Simulation summary

DD-PBE0 on HSE06 geometries run on m-zirconium oxide, vacancy–lanthanum complex (VO–LaZr), charge +2, spin 1/2, on the O site with 3 Zr at a mean 2.09 Å, about C1 symmetry, nucleus: Zr with 7 O at 2.04 to 2.62 Å, 2.62 Å from the atom with the most spin finished: ⁹¹Zr nuclear quadrupole coupling constant (NQCC) = -54.0 MHz, site spin magnetisation (Voronoi-cell integration) = -0.004 electrons
DD-PBE0 on HSE06 geometries run on ordered Hf₀.₅Zr₀.₅O₂ (space group Pc), fluorine–aluminum complex (FO–AlHf), polar orthorhombic phase, Hf and Zr in alternate (001) planes, charge -1, spin 1/2, on the O site with 2 Hf and 1 Zr at a mean 2.11 Å, about C1 symmetry, nucleus: Zr with 7 O at 2.04 to 2.30 Å, 3.55 Å from the atom with the most spin (remark: not checked against measurements) finished: ⁹¹Zr nuclear quadrupole coupling constant (NQCC) = 20.6 MHz